compound & symmetry & case & measured & functional & result \\
\hline
tetragonal Cr$_{5}$Si$_{3}$ & - & - & density = 5.9 g/cm³ (X-ray) & r2SCAN meta-GGA & density ρ 5.86 g cm⁻³; formation energy with respect to competing phases 26 meV per atom; atomization energy per atom 4.12 eV atom⁻¹; total DOS at the Fermi energy 0.53 per eV per atom \\
AgGaS$_{3}$Zn & Cm & - & - & r2SCAN meta-GGA & density ρ 4.50 g cm⁻³; formation energy with respect to competing phases 22 meV per atom; atomization energy per atom 3.40 eV atom⁻¹ \\
argyrodite Ag$_{9}$GaSe$_{6}$ & P2$_{1}$3 & - & - & r2SCAN+rVV10 & density ρ 7.36 g cm⁻³; formation energy with respect to competing phases 0 meV per atom; atomization energy per atom 3.21 eV atom⁻¹ \\
La2Au5Sn3 & P-4m2 & - & - & r2SCAN meta-GGA & density ρ 11.29 g cm⁻³; formation energy with respect to competing phases 24 meV per atom; atomization energy per atom 4.12 eV atom⁻¹; total DOS at the Fermi energy 0.48 per eV per atom \\
ordered Mg$_{0.25}$Hg$_{0.75}$S & P$\bar{4}$3m & - & - & r2SCAN+rVV10 & density ρ 6.32 g cm⁻³; formation energy with respect to competing phases 54 meV per atom; atomization energy per atom 2.58 eV atom⁻¹ \\
NaPb$_{7}$Sn$_{8}$Te$_{16}$ & Cm & treated as non-magnetic & - & HSEsol & density ρ 7.24 g cm⁻³ \\
C$_{2}$Mo$_{3}$ & R$\bar{3}$c & - & - & r2SCAN meta-GGA & density ρ 8.86 g cm⁻³; formation energy with respect to competing phases 75 meV per atom; atomization energy per atom 6.48 eV atom⁻¹; total DOS at the Fermi energy 0.75 per eV per atom \\
Tm5Rh2In4 & Pbam & - & - & r2SCAN meta-GGA & density ρ 9.95 g cm⁻³; formation energy with respect to competing phases -6 meV per atom; total DOS at the Fermi energy 0.47 per eV per atom \\
Nb5Mo5Si6 & Cm & - & - & r2SCAN meta-GGA & density ρ 7.66 g cm⁻³; formation energy with respect to competing phases 60 meV per atom; atomization energy per atom 6.03 eV atom⁻¹; total DOS at the Fermi energy 0.57 per eV per atom \\
S$_{4}$SrTm$_{2}$ & Pnma & - & density = 5.58 g/cm³ (CaFe2O4 type, X-ray density) & r2SCAN meta-GGA & density ρ 5.53 g cm⁻³; formation energy with respect to competing phases -49 meV per atom \\
AlRuTi$_{2}$ & P4/mmm & - & - & r2SCAN meta-GGA & density ρ 6.14 g cm⁻³; formation energy with respect to competing phases 92 meV per atom; atomization energy per atom 5.36 eV atom⁻¹; total DOS at the Fermi energy 0.69 per eV per atom \\
Ag$_{2}$Ba$_{2}$Sn & Immm & - & - & r2SCAN meta-GGA & density ρ 6.51 g cm⁻³; formation energy with respect to competing phases 24 meV per atom; atomization energy per atom 3.10 eV atom⁻¹; total DOS at the Fermi energy 0.17 per eV per atom \\
ordered Cd$_{0.8}$Zn$_{0.2}$Se & R3m & - & - & r2SCAN meta-GGA & density ρ 5.48 g cm⁻³; formation energy with respect to competing phases 18 meV per atom; atomization energy per atom 2.60 eV atom⁻¹ \\
Ca$_{2}$NbO$_{6}$Y & P2$_{1}$/c & - & - & r2SCAN meta-GGA & density ρ 4.55 g cm⁻³; formation energy with respect to competing phases 10 meV per atom; atomization energy per atom 6.57 eV atom⁻¹ \\
BaCuS$_{3}$Y & Cmcm & - & - & r2SCAN+rVV10 & density ρ 4.69 g cm⁻³; formation energy with respect to competing phases -61 meV per atom; atomization energy per atom 5.32 eV atom⁻¹ \\
BiFeMg$_{2}$O$_{6}$ & R3 & - & - & r2SCAN+rVV10 & density ρ 6.17 g cm⁻³; formation energy with respect to competing phases 30 meV per atom; atomization energy per atom 4.80 eV atom⁻¹ \\
ZnC4H2O4·2H2O & P21/c & - & - & r2SCAN+rVV10 & density ρ 2.42 g cm⁻³; formation energy with respect to competing phases 121 meV per atom; atomization energy per atom 4.66 eV atom⁻¹ \\
nickel oxyhydroxide (NiO(OH)) & Cm & - & NiO(OH) (β): density = 4.68 g/cm³ & r2SCAN+U & density ρ 4.64 g cm⁻³; formation energy with respect to competing phases 45 meV per atom \\
strontium bismuth tantalate (SrBi$_{2}$Ta$_{2}$O$_{9}$) & I4/mmm & - & SrBi2Ta2O9 (Cmc21): density = 8.801 g/cm³ (from XRD lattice parameters) & r2SCAN meta-GGA & density ρ 8.92 g cm⁻³; formation energy with respect to competing phases 21 meV per atom; atomization energy per atom 5.97 eV atom⁻¹ \\
IMnS & Pmmn & - & - & r2SCAN+rVV10 & density ρ 4.51 g cm⁻³; formation energy with respect to competing phases 60 meV per atom; atomization energy per atom 3.41 eV atom⁻¹; total DOS at the Fermi energy 0.61 per eV per atom \\
As$_{2}$Ba$_{2}$Ge & P2$_{1}$/c & - & - & r2SCAN+rVV10 & density ρ 5.29 g cm⁻³; formation energy with respect to competing phases -23 meV per atom; atomization energy per atom 4.04 eV atom⁻¹ \\
Ba$_{3}$O$_{9}$SrTa$_{2}$ & P$\bar{3}$m1 & - & - & r2SCAN meta-GGA & density ρ 7.16 g cm⁻³; formation energy with respect to competing phases -18 meV per atom; atomization energy per atom 6.57 eV atom⁻¹ \\
Rb2TiTeO6 & R3 & - & - & r2SCAN meta-GGA & density ρ 4.62 g cm⁻³; formation energy with respect to competing phases 9 meV per atom; atomization energy per atom 4.62 eV atom⁻¹ \\
C$_{2}$TaV$_{3}$ & Imma & - & - & r2SCAN meta-GGA & density ρ 8.39 g cm⁻³; formation energy with respect to competing phases 106 meV per atom; atomization energy per atom 6.70 eV atom⁻¹; total DOS at the Fermi energy 0.65 per eV per atom \\